DFT results

We ran r2SCAN on Sm$_{4}$Tl$_{3}$Si$_{2}$ (Cmmm, #65) and found that its formation energy is -0.6 eV per atom.